Calculated properties

When the gas-phase EI fragmentation pathway TiCl(OH) + e⁻ → [TiCl]⁺ + OH + 2e⁻ is calculated with PBE0-D3(BJ)//ωB97X-D3(BJ) (remark: not checked against measurements), the thermochemical threshold at 0 K is 12.17 eV. When the gas-phase ion-pair formation e⁻ + InCl(NMe3) → In(NMe3)⁺ + Cl⁻ + e⁻ is calculated with B2GP-PLYP-D3(BJ)//ωB97X-D3(BJ) (remark: not checked against measurements), the thermochemical threshold at 0 K is 5.73 eV. When SCl⁺ formation from gas-phase SOCl (e⁻ + SOCl → SCl⁺ + O + 2e⁻) is calculated with r²SCAN-D4//ωB97X-D3(BJ) (remark: not checked against measurements), the thermochemical threshold at 0 K is 14.48 eV. When dissociative electron attachment to gas-phase Os(OH)2 forming OH⁻ and Os(OH) is calculated with ωB97M-V//ωB97X-D3(BJ) (remark: not checked against measurements; a ground state's spin is unsure), the thermochemical threshold at 0 K is 2.64 eV. We ran PBE0-D3(BJ)//ωB97X-D3(BJ) on the gas-phase ion-pair formation e⁻ + ReI4 → ReI3⁺ + I⁻ + e⁻ (remark: not checked against measurements) and found that its thermochemical threshold at 0 K is 6.87 eV. When the gas-phase ion-pair formation e⁻ + SiHClBr → SiHBr⁺ + Cl⁻ + e⁻ is calculated with B2GP-PLYP-D3(BJ)//ωB97X-D3(BJ) (remark: not checked against measurements), the thermochemical threshold at 0 K is 8.72 eV. When the electron-impact fragmentation of SbBr2(NH2) gas into the positive ion SbBr2⁺ and the negative ion NH2⁻ is calculated with ωB97M-V//ωB97X-D3(BJ) (remark: not checked against measurements), the thermochemical threshold at 0 K is 10.25 eV. We ran CCSD(T)//ωB97X-D3(BJ) on the electron-impact fragmentation of HfCl3(OSiH3) gas into the positive ion HfCl3⁺ and the negative ion SiH3O⁻ (remark: not checked against measurements) and found that its thermochemical threshold at 0 K is 10.72 eV. When the gas-phase ion-pair formation e⁻ + CF3OCF=CF2 → CF2CFO⁻ + CF3⁺ + e⁻ (parent molecule: perfluoro(methyl vinyl ether)) is calculated with CCSD(T)//ωB97X-D3(BJ) (remark: not checked against measurements), the thermochemical threshold at 0 K is 9.39 eV. When CFBr⁻ formation by electron attachment to gas-phase CFBrI with loss of a neutral iodine atom is calculated with r²SCAN-D4//ωB97X-D3(BJ) (remark: not checked against measurements), the thermochemical threshold at 0 K is 0.05 eV. We ran ωB97M-V//ωB97X-D3(BJ) on BBr2⁻ formation by electron attachment to gas-phase BBr3 with loss of a neutral bromine atom (remark: not checked against measurements) and found that its thermochemical threshold at 0 K is 2.56 eV. When the gas-phase dissociative ionization e⁻ + Me2C=CH2 → CH3C(CH2)2 + H⁺ + 2 e⁻ (parent molecule: isobutene) is calculated with B2GP-PLYP-D3(BJ)//ωB97X-D3(BJ) (remark: this method's mean absolute error is over its lab check's limit), the thermochemical threshold at 0 K is 17.29 eV. We ran CCSD(T)//ωB97X-D3(BJ) on the gas-phase dissociative ionization e⁻ + GaMe2Br → GaMe2 + Br⁺ + 2 e⁻ (remark: not checked against measurements) and found that its thermochemical threshold at 0 K is 15.81 eV. We ran CCSD(T)//ωB97X-D3(BJ) on the dissociative (e,2e) reaction of gas-phase SiOF leading to neutral SiF and the O⁺ ion (remark: not checked against measurements) and found that its thermochemical threshold at 0 K is 19.13 eV. We ran r²SCAN-D4//ωB97X-D3(BJ) on the gas-phase dissociative electron attachment e⁻ + ZnMe(StBu) → ZnMe + StBu⁻ (remark: not checked against measurements) and found that its thermochemical threshold at 0 K is 1.45 eV. We ran B2GP-PLYP-D3(BJ)//ωB97X-D3(BJ) on the gas-phase dissociative electron attachment e⁻ + SiMeBr2 → SiMeBr + Br⁻ (remark: not checked against measurements) and found that its thermochemical threshold at 0 K is -0.54 eV. We ran ωB97M-V//ωB97X-D3(BJ) on the gas-phase dissociative ionization e⁻ + InMe(OtBu) → In(OtBu) + CH3⁺ + 2 e⁻ (remark: not checked against measurements) and found that its thermochemical threshold at 0 K is 10.42 eV. When the gas-phase dissociative ionization e⁻ + SiMe2(OMe) → SiMe2 + OCH3⁺ (rearranged) + 2 e⁻ is calculated with ωB97M-V//ωB97X-D3(BJ) (remark: not checked against measurements), the thermochemical threshold at 0 K is 10.76 eV. We ran r²SCAN-D4//ωB97X-D3(BJ) on the gas-phase dissociative electron attachment e⁻ + GaCl3(PH3) → GaCl2(PH3) + Cl⁻ (remark: not checked against measurements) and found that its thermochemical threshold at 0 K is 0.70 eV. We ran ωB97M-V//ωB97X-D3(BJ) on the gas-phase dissociative electron attachment e⁻ + ZnH(NEt2) → ZnH + NEt2⁻ (remark: not checked against measurements) and found that its thermochemical threshold at 0 K is 2.38 eV. We ran ωB97M-V//ωB97X-D3(BJ) on the gas-phase ion-pair formation e⁻ + GeH2F2 → GeHF2⁺ + H⁻ + e⁻ (remark: not checked against measurements) and found that its thermochemical threshold at 0 K is 11.69 eV. When the gas-phase dissociative ionization e⁻ + MoCp2H → MoCp2⁺ + H + 2 e⁻ is calculated with r²SCAN-D4//ωB97X-D3(BJ) (remark: not checked against measurements), the thermochemical threshold at 0 K is 8.51 eV. When electron-impact dissociative attachment of FeO(OH) gas forming Fe(OH) and O⁻ is calculated with CCSD(T)//ωB97X-D3(BJ) (remark: not checked against measurements; some of this molecule's thresholds have a large triples correction; a ground state's spin is unsure), the thermochemical threshold at 0 K is 3.32 eV. We ran B2GP-PLYP-D3(BJ)//ωB97X-D3(BJ) on the gas-phase dissociative electron attachment e⁻ + HtBu-amd → tBu-amd + H⁻ (parent molecule: N,N'-di-tert-butylacetamidine) (remark: not checked against measurements) and found that its thermochemical threshold at 0 K is 3.71 eV.